formula & symmetry & system & theory & remark & surface energy [J/m2] \\
\hline
B2 LaZn (111) surface & - & - & PBE & - & 0.91 \\
Pt2Si & Fm-3m & (100) surface & PBE & - & 1.30 \\
L21 ScPd2Ga (110) surface & - & - & PBE & - & 1.15 \\
tetragonal LaBi2 (101) surface & I4/mmm & - & r2SCAN+rVV10 & - & 0.52 \\
Li2Al3TaO8 & R-3m & (10-14) surface & r2SCAN & - & 1.21 \\
Hf2IrPt5 & P-62m & (11-20) surface & r2SCAN & - & 2.11 \\
Ba2CuO2I & R-3m & (10-17) surface & r2SCAN+rVV10 & - & 0.50 \\
orthorhombic Cs2Pt3Ge4 (001) surface & Ibam & - & r2SCAN+rVV10 & - & 0.44 \\
rhombohedral Ra2Ba6Pt3P3 (21-31) surface & R3 & - & r2SCAN & - & 0.49 \\
orthorhombic LiSrPd4 (110) surface & Cmmm & - & LDA & - & 1.38 \\
AcThB2C2 & P2/m & (011) surface & r2SCAN & - & 0.90 \\
Cu3Au-type Pt3Pb (111) surface & - & - & r2SCAN & - & 1.06 \\
monoclinic LiBaNiGe (001) surface & P21/m & no spin & PBE & - & 0.36 \\
orthorhombic BaCuN (100) surface & Cmcm & - & r2SCAN+rVV10 & - & 0.72 \\
rhombohedral KAc4AsTe4 (0001) surface & R-3m & - & r2SCAN & - & 0.37 \\
tetragonal dimanganese boride (211) surface & I4/mcm & - & PBE & - & 3.02 \\
cubic CsBaPt4 (111) surface & F-43m & another cut & PBE & - & 0.56 \\
cubic CaAuSn (311) surface & F-43m & - & r2SCAN & - & 0.87 \\
Cu3VO4 & I-42m & (213) surface & r2SCAN+rVV10 & perhaps lowered by a distortion & 0.72 \\
monoclinic palladium diphosphide (100) surface & C2/c & - & r2SCAN & - & 1.13 \\
hexagonal CaLaNi4 (0001) surface & P63mc & no spin & r2SCAN & - & 1.04 \\
monoclinic Mg2AlTeI5 (111) surface & Cm & - & r2SCAN+rVV10 & - & 0.20 \\
tetragonal ditantalum boride (001) surface & I4/mcm & - & r2SCAN & - & 3.02 \\
trigonal Li2CeN2 (01-13) surface & P-3m1 & - & r2SCAN+rVV10 & - & 1.07 \\